DFT results

polar orthorhombic (Pca21) ZrO2 with Ca on 6.25% of the cation sites and Mo on 6.25% of the cation sites, cell relaxed to zero stress, single Zr28Ca2Mo2O64 SQS, lowest-energy polarization inversion path found with no imposed uniformity, 32 f.u. by HSE06 on r2SCAN+rVV10 geometries (remark: not checked against measurements; the path passes a structure below both polar states; its saddle is one of uniform reversal) → switching barrier E_b 0.5 meV per formula unit
ferroelectric orthorhombic HfO2 (space group Pca21) with 3.12% of the anion sites occupied by S, polarization flipped uniformly in a stress-free Hf32O62S2 cell, Pbcm route with oxygen moving to the other side of the cation planes by LDA (remark: not checked against measurements) → switching barrier E_b 119.7 meV per formula unit, total energy change on polarization reversal with the dopant configuration frozen 0.1 meV per formula unit, spontaneous polarisation along c, taken as half the switched charge 60.6 μC/cm2
Sc,H-codoped polar orthorhombic Hf0.5Zr0.5O2 (Pca2₁) with Sc on 6.25% of cation sites and H on 3.12% of anion sites, zero stress, single Hf15Zr15Sc2O62H2 SQS cell, homogeneous polarization switching with polar and spacer layers interchanged by r2SCAN+rVV10 (remark: not checked against measurements; another path to the same state is lower) → switching barrier E_b 107.6 meV per formula unit
polar Pca2₁ phase of ZrO2 with 6.25 cat.% Er and compensating vacancies on 1.56% of O sites, (111) epitaxial film, biaxial strain of +2%, alloy modelled by one Zr30Er2O63 SQS, spatially uniform switching by oxygen transit through the metal planes, via Pbcm by r²SCAN (remark: not checked against measurements) → switching barrier E_b 159.6 meV per formula unit, total energy change on polarization reversal with the dopant configuration frozen -2.6 meV per formula unit, spontaneous polarisation along c, taken as half the switched charge 72.2 μC/cm2
polar orthorhombic (Pca21) HfO2 with Ce on 12.5% of the cation sites, (001) film at 0% biaxial strain, one quasi-random Hf28Ce4O64 cell, uniform polarization reversal through the tetragonal structure by LDA (remark: not checked against measurements) → switching barrier E_b 52.4 meV per formula unit, total energy change on polarization reversal with the dopant configuration frozen 3.8 meV per formula unit, spontaneous polarisation along c, taken as half the switched charge 50.6 μC/cm2
wurtzite AlN with Mg on 16.7% of the cation sites and Zr on 16.7% of the cation sites, (0001) film at -1% biaxial strain, one quasi-random Al32Mg8Zr8N48 cell, uniform polarization reversal through the layered hexagonal structure by HSE06 on r2SCAN+rVV10 geometries (remark: not checked against measurements) → switching barrier E_b 315.5 meV per formula unit
polar orthorhombic (Pca21) ZrO2 with Si on 3.12% of the cation sites and Ti on 3.12% of the cation sites, fully relaxed, one Zr30SiTiO64 SQS, uniform switching through the tetragonal P4_2/nmc structure by r²SCAN (remark: not checked against measurements; the polar phase is strongly distorted) → switching barrier E_b 19.9 meV per formula unit, total energy change on polarization reversal with the dopant configuration frozen 12.7 meV per formula unit, spontaneous polarisation along c, taken as half the switched charge 37.6 μC/cm2
AlN (wurtzite), Zn content 8.33% and Ti content 8.33% of cation sites, (0001) thin film, in-plane biaxial strain -1%, one Al40Zn4Ti4N48 quasirandom supercell, homogeneous ferroelectric switching along the path through the planar h-BN-like configuration by GGA-PBEsol (remark: not checked against measurements) → switching barrier E_b 391.4 meV per formula unit, total energy change on polarization reversal with the dopant configuration frozen 3.5 meV per formula unit, spontaneous polarisation along c, taken as half the switched charge 134.8 μC/cm2
GaN (wurtzite), Zn content 25% and Ge content 25% of cation sites, cell relaxed to zero stress, single Ga24Zn12Ge12N48 SQS, lowest-energy polarization inversion path found with no imposed uniformity, 48 f.u. by r2SCAN+rVV10 (remark: not checked against measurements) → switching barrier E_b 116.0 meV per formula unit
wurtzite AlN with Zn on 16.7% of the cation sites and Hf on 16.7% of the cation sites, (0001) film at -1% biaxial strain, one quasi-random Al32Zn8Hf8N48 cell, uniform polarization reversal through the layered hexagonal structure by r2SCAN+rVV10 (remark: not checked against measurements) → switching barrier E_b 383.6 meV per formula unit, total energy change on polarization reversal with the dopant configuration frozen -8.2 meV per formula unit, spontaneous polarisation along c, taken as half the switched charge 126.2 μC/cm2
wurtzite-type GaN with chromium substituted on 25% of the cation sites, cell relaxed to zero stress, single Ga36Cr12N48 SQS, lowest-energy polarization inversion path found with no imposed uniformity, 48 f.u. by HSE06 on r2SCAN+rVV10 geometries (remark: not checked against measurements; a structure has almost no gap, so the k-mesh may be too coarse; an electronic state is unsure) → switching barrier E_b 95.9 meV per formula unit
GaN (wurtzite), Zn content 12.5% and Sn content 12.5% of cation sites, 0 GPa, one Ga36Zn6Sn6N48 quasirandom supercell, spatially uniform +P to −P switching through P6_3/mmc by r2SCAN+rVV10 (remark: not checked against measurements) → switching barrier E_b 399.8 meV per formula unit, total energy change on polarization reversal with the dopant configuration frozen -2.5 meV per formula unit, spontaneous polarisation along c, taken as half the switched charge 129.4 μC/cm2
Hf0.5Zr0.5O2 (polar orthorhombic, Pca2_1) co-doped with La on 6.25% and Gd on 6.25% of cation sites, with charge-compensating vacancies on 3.12% of the O sublattice, cell relaxed to zero stress, single Hf14Zr14La2Gd2O62 SQS, lowest-energy polarization inversion path found with no imposed uniformity, 32 f.u. by HSE06 on r2SCAN+rVV10 geometries (remark: not checked against measurements) → switching barrier E_b 82.4 meV per formula unit
polar orthorhombic (Pca21) ZrO2 with La on 6.25% of the cation sites and Ta on 6.25% of the cation sites, (001) film, ε_xx = ε_yy = -2%, single SQS cell (Zr28La2Ta2O64), lowest unconstrained switching pathway found, 32 f.u. switched by r2SCAN+rVV10 (remark: not checked against measurements) → switching barrier E_b 18.8 meV per formula unit
polar orthorhombic (Pca21) ZrO2 with Sc on 6.25% of the cation sites and W on 3.12% of the cation sites, cell relaxed to zero stress, single Zr29Sc2WO64 SQS, lowest-energy polarization inversion path found with no imposed uniformity, 32 f.u. by GGA-PBEsol (remark: not checked against measurements) → switching barrier E_b 32.4 meV per formula unit
polar orthorhombic (Pca21) ZrO2 with N on 3.12% of the anion sites and compensating vacancies on 1.56% of the O sites, (001) film, 0% biaxial strain, Zr32O61N2 supercell, uniform polarization reversal via the tetragonal phase by GGA-PBEsol (remark: not checked against measurements) → switching barrier E_b 34.5 meV per formula unit, total energy change on polarization reversal with the dopant configuration frozen 11.2 meV per formula unit, spontaneous polarisation along c, taken as half the switched charge 49.9 μC/cm2